Simulation summary

Task: estimate the HSE06 (relaxed in HSE06) result for low-density amorphous InGaZnO4 (5.24 g/cm³) with one O atom replaced by N (O site, d(Ga–O) = 1.80, 1.87 Å and d(Zn–O) = 1.95 Å in the defect-free cell) (remark: a learned potential made the glass; not checked against measurements, and a related check on crystals missed; one site in one model).
Answer: (+/0) thermodynamic transition level below the conduction band edge 1.49 eV, (0/−) thermodynamic transition level below the conduction band edge 0.59 eV, (+/−) thermodynamic transition level above the valence band edge 1.35 eV, (+/0) thermodynamic transition level above the valence band edge 0.89 eV and (0/−) thermodynamic transition level above the valence band edge 1.80 eV